Simulation summary

DFT (PBEsol) gives the band of the Si-O stretch of OH bonded to Si (mixed with the bend of OH bonded to Si; motion of the slab's own bonds; one mode per cell) at the reacting site after the step O-H* + SiCl4 → O-SiCl3* + HCl on amorphous SiO2 slab bearing 4.1 OH per square nanometer of surface (1.5 nm² supercell) (remark: not checked against measurements; one small patch, and a learned potential made the glass; the product may have lower forms) an infrared intensity (per cell, field normal to the surface) of 55 km/mol.

rev-vdW-DF2 gives the band of the bend of SiH bonded to three Si (10 modes per cell) at the reacting site before the step Si-H* + MoO2Cl2 → Si-MoO2Cl* + HCl on H–Si(110) (one Si–H bond per surface Si) (1.3 nm² supercell) (remark: not checked against measurements) an infrared intensity (per cell, field normal to the surface) of 6.0 km/mol.